Relaxed structures from a DFT study of Ga on In's site next to a vacancy of O in In2O3 (Ia-3)

They can include metastable forms and reference structures, such as a clean host or a free molecule. Learned potentials proposed many of the starting structures, and made any amorphous part.

A periodic cell (GaIn63O95, charge +2), relaxed in HSE06:
159
Lattice="-10.1395 0 10.1395 -10.1395 0 -10.1395 0 -10.1395 -10.1395" pbc="T T T"
In -10.478 -10.129 -17.732
O -8.945 -9.024 -16.774
O -11.71 -8.939 -16.327
In -10.129 -7.604 -15.547
In -7.608 -9.799 -15.22
O -13.646 -8.929 -14.092
O -8.993 -8.574 -14.014
O -11.252 -6.647 -14.012
O -6.234 -9.098 -13.611
Ga -4.843 -10.072 -12.812
In -9.784 -10.137 -12.679
In -12.668 -7.609 -12.665
In -7.585 -7.621 -12.664
In -10.451 -5.099 -12.686
O -11.316 -9.026 -11.7
O -8.918 -6.199 -11.698
O -4.025 -9.003 -11.387
O -11.295 -3.486 -11.386
O -8.551 -8.954 -11.255
O -14.086 -8.574 -11.326
O -6.121 -6.689 -11.343
O -11.697 -6.244 -11.258
In -10.133 -7.611 -10.475
In -12.673 -9.802 -10.132
In -2.485 -9.679 -10.081
In -7.592 -5.421 -10.131
In -12.673 -4.714 -10.145
In -5.084 -7.652 -9.799
In -15.212 -7.61 -9.795
In -10.152 -2.538 -9.833
O -11.845 -1.221 -9.189
O -3.515 -6.292 -9.053
O -6.631 -8.955 -9.002
O -16.781 -8.949 -9.019
O -13.649 -6.249 -9.033
O -8.588 -3.874 -9.043
O -14.122 -3.497 -8.971
O -11.26 -8.575 -8.941
O -1.089 -8.558 -8.921
O -9.024 -6.637 -8.945
O -14.018 -9.031 -8.559
O -3.874 -8.999 -8.574
O -16.408 -6.189 -8.577
O -6.265 -6.197 -8.58
O -11.346 -3.922 -8.601
O -9.004 -1.12 -8.596
In -10.488 -10.137 -7.599
In -5.422 -10.13 -7.58
In -17.745 -7.606 -7.603
In -12.675 -7.599 -7.609
In -7.611 -7.598 -7.593
In -2.539 -7.577 -7.584
In -14.876 -5.081 -7.595
In -9.807 -5.062 -7.619
In -4.745 -5.062 -7.608
In -12.699 -2.527 -7.621
In -7.622 -2.538 -7.618
O -8.949 -9.024 -6.632
O -11.339 -6.173 -6.649
O -1.193 -6.184 -6.633
O -16.406 -3.952 -6.636
O -6.276 -3.948 -6.633
O -14.02 -1.106 -6.649
O -6.185 -8.566 -6.256
O -14.094 -6.634 -6.261
O -3.967 -6.619 -6.26
O -9.039 -3.497 -6.28
O -11.265 -1.555 -6.315
O -11.716 -8.93 -6.166
O -16.332 -8.576 -6.247
O -18.711 -6.266 -6.184
O -8.583 -6.259 -6.189
O -13.645 -3.873 -6.203
O -6.647 -1.197 -6.192
O -3.521 -3.852 -6.144
In -10.137 -7.598 -5.419
In -15.21 -2.537 -5.411
In -5.087 -2.513 -5.395
In -7.609 -9.791 -5.064
In -12.673 -5.411 -5.077
In -2.538 -5.433 -5.085
In -17.733 -4.741 -5.067
In -7.615 -4.726 -5.085
In -12.681 -0.334 -5.072
In -15.215 -7.597 -4.735
In -5.074 -7.6 -4.715
In -10.147 -2.536 -4.745
O -6.635 -6.254 -3.958
O -11.708 -3.875 -3.962
O -1.529 -3.903 -4.019
O -8.563 -1.193 -3.958
O -13.72 -8.967 -3.919
O -9.035 -8.578 -3.868
O -11.263 -6.647 -3.883
O -16.767 -6.29 -3.942
O -16.314 -3.522 -3.874
O -6.162 -3.488 -3.877
O -14.087 -1.559 -3.883
O -4.012 -1.436 -3.645
O -6.267 -9.021 -3.495
O -14.007 -6.214 -3.486
O -3.862 -6.15 -3.475
O -19.076 -3.961 -3.504
O -8.937 -3.949 -3.52
O -11.318 -1.115 -3.524
In -2.512 -2.64 -2.685
In -12.674 -7.649 -2.571
In -10.487 -5.071 -2.55
In -5.424 -5.071 -2.551
In -7.581 -2.515 -2.578
In -7.608 -7.605 -2.539
In -15.532 -5.076 -2.527
In -17.73 -2.549 -2.533
In -12.668 -2.531 -2.536
In -14.866 -0.001 -2.531
O -11.355 -9.036 -1.562
O -8.958 -6.187 -1.575
O -14 -3.952 -1.559
O -3.901 -3.789 -1.566
O -16.402 -1.126 -1.562
O -5.992 -1.091 -1.572
O -6.184 -6.622 -1.196
O -6.689 -3.897 -1.152
O -11.232 -3.507 -1.198
O -19.159 -1.574 -1.205
O -8.929 -1.563 -1.198
O -8.587 -8.946 -1.113
O -11.742 -6.304 -1.13
O -16.759 -3.902 -1.113
O -13.638 -1.195 -1.117
In -10.13 -7.589 -0.354
In -5.234 -2.653 -0.288
In -15.203 -2.538 -0.336
In -7.628 -5.437 0.005
In -12.67 -4.731 0.001
In -17.746 -0.344 -0.002
In -7.58 -0.33 0.003
In -10.125 -2.534 0.341
O -8.563 -3.875 1.113
O -11.711 -1.203 1.13
O -9.033 -6.639 1.196
O -14.092 -3.506 1.216
O -16.337 -1.566 1.199
O -6.213 -1.564 1.197
O -11.335 -3.958 1.568
O -8.952 -1.111 1.559
In -9.795 -5.069 2.534
In -15.555 -0.001 2.544
In -12.67 -2.539 2.56
In -7.627 -2.529 2.555
O -14.025 -1.109 3.599
O -9.022 -3.513 3.874
O -11.264 -1.55 3.902
O -6.639 -1.193 3.96
In -12.675 -0.305 5.103
In -10.107 -2.528 5.395
O -8.579 -1.198 6.187
O -11.363 -1.129 6.662
In -9.785 -0.01 7.608

A periodic cell (GaIn63O95, charge +2), relaxed in DD-r2SCAN (23.2% exact exchange):
159
Lattice="-10.079 0 10.079 -10.079 0 -10.079 0 -10.079 -10.079" pbc="T T T"
In -10.416 -10.069 -17.628
O -8.891 -8.973 -16.676
O -11.64 -8.884 -16.228
In -10.069 -7.558 -15.454
In -7.564 -9.74 -15.13
O -13.564 -8.872 -14.011
O -8.944 -8.522 -13.929
O -11.182 -6.607 -13.927
O -6.202 -9.045 -13.53
Ga -4.819 -10.011 -12.738
In -9.727 -10.076 -12.602
In -12.592 -7.563 -12.589
In -7.541 -7.573 -12.59
In -10.388 -5.067 -12.61
O -11.251 -8.974 -11.63
O -8.863 -6.158 -11.628
O -4.009 -8.948 -11.322
O -14.005 -8.521 -11.261
O -6.082 -6.648 -11.279
O -11.226 -3.464 -11.32
O -8.5 -8.897 -11.186
O -11.627 -6.208 -11.188
In -10.072 -7.564 -10.412
In -12.598 -9.743 -10.071
In -7.546 -5.388 -10.071
In -12.598 -4.687 -10.084
In -2.474 -9.625 -10.024
In -10.09 -2.525 -9.775
In -15.122 -7.564 -9.737
In -5.051 -7.606 -9.744
O -11.776 -1.22 -9.138
O -16.681 -8.893 -8.968
O -6.591 -8.898 -8.952
O -3.493 -6.257 -9.003
O -13.568 -6.213 -8.982
O -8.535 -3.849 -8.992
O -11.189 -8.521 -8.885
O -1.082 -8.51 -8.868
O -8.972 -6.597 -8.889
O -14.039 -3.476 -8.913
O -13.932 -8.979 -8.507
O -3.848 -8.949 -8.523
O -6.227 -6.157 -8.53
O -16.313 -6.147 -8.526
O -11.279 -3.903 -8.549
O -8.948 -1.111 -8.545
In -10.424 -10.074 -7.553
In -17.64 -7.559 -7.558
In -12.599 -7.552 -7.564
In -9.748 -5.032 -7.573
In -4.716 -5.031 -7.562
In -12.621 -2.514 -7.573
In -7.575 -2.522 -7.572
In -5.388 -10.068 -7.534
In -7.564 -7.552 -7.549
In -2.524 -7.532 -7.539
In -14.788 -5.05 -7.549
O -8.893 -8.971 -6.592
O -11.273 -6.132 -6.609
O -1.188 -6.144 -6.595
O -16.31 -3.929 -6.598
O -6.238 -3.925 -6.593
O -13.933 -1.097 -6.609
O -11.194 -1.547 -6.279
O -16.233 -8.524 -6.213
O -6.145 -8.512 -6.22
O -14.013 -6.594 -6.225
O -3.945 -6.579 -6.225
O -13.564 -3.849 -6.162
O -8.987 -3.475 -6.244
O -6.607 -1.191 -6.151
O -11.647 -8.873 -6.126
O -18.599 -6.23 -6.145
O -8.53 -6.222 -6.149
O -3.499 -3.825 -6.103
In -10.076 -7.55 -5.386
In -15.119 -2.52 -5.378
In -5.055 -2.495 -5.359
In -2.522 -5.399 -5.054
In -7.568 -4.696 -5.053
In -7.563 -9.731 -5.033
In -12.598 -5.378 -5.045
In -17.627 -4.711 -5.037
In -12.606 -0.331 -5.042
In -15.126 -7.551 -4.708
In -5.043 -7.552 -4.687
In -10.086 -2.519 -4.717
O -1.519 -3.876 -3.996
O -13.642 -8.913 -3.896
O -11.195 -6.608 -3.856
O -16.669 -6.252 -3.923
O -6.595 -6.217 -3.936
O -11.638 -3.848 -3.941
O -14.006 -1.549 -3.857
O -8.512 -1.186 -3.937
O -8.985 -8.525 -3.842
O -16.214 -3.499 -3.849
O -6.122 -3.467 -3.85
O -3.995 -1.426 -3.622
O -6.232 -8.968 -3.473
O -13.923 -6.174 -3.465
O -3.836 -6.107 -3.452
O -18.96 -3.937 -3.482
O -8.882 -3.926 -3.497
O -11.253 -1.104 -3.502
In -2.499 -2.62 -2.668
In -12.603 -7.603 -2.553
In -7.534 -2.498 -2.561
In -7.563 -7.558 -2.523
In -15.439 -5.043 -2.513
In -10.424 -5.04 -2.535
In -5.391 -5.038 -2.533
In -17.624 -2.531 -2.518
In -12.593 -2.515 -2.52
In -14.778 0.001 -2.515
O -11.291 -8.985 -1.554
O -8.903 -6.147 -1.565
O -3.878 -3.765 -1.554
O -16.306 -1.115 -1.553
O -5.959 -1.081 -1.562
O -13.914 -3.93 -1.55
O -6.144 -6.582 -1.19
O -11.162 -3.485 -1.192
O -19.048 -1.564 -1.2
O -8.878 -1.553 -1.192
O -8.536 -8.89 -1.103
O -11.674 -6.268 -1.12
O -16.659 -3.874 -1.104
O -6.651 -3.871 -1.142
O -13.556 -1.189 -1.107
In -10.071 -7.544 -0.351
In -5.2 -2.635 -0.282
In -15.112 -2.521 -0.333
In -7.584 -5.402 0.005
In -12.594 -4.702 0.001
In -17.641 -0.341 -0.001
In -7.533 -0.325 0.001
In -10.064 -2.516 0.338
O -8.511 -3.847 1.104
O -11.64 -1.196 1.121
O -8.983 -6.598 1.191
O -14.01 -3.484 1.211
O -16.236 -1.556 1.195
O -6.171 -1.551 1.194
O -8.895 -1.098 1.55
O -11.269 -3.934 1.56
In -9.737 -5.037 2.519
In -12.594 -2.521 2.545
In -7.582 -2.511 2.54
In -15.461 -0.001 2.529
O -13.939 -1.098 3.576
O -8.972 -3.49 3.849
O -11.194 -1.538 3.877
O -6.6 -1.185 3.94
In -12.6 -0.301 5.073
In -10.047 -2.511 5.363
O -8.528 -1.19 6.148
O -11.299 -1.118 6.624
In -9.729 -0.008 7.563
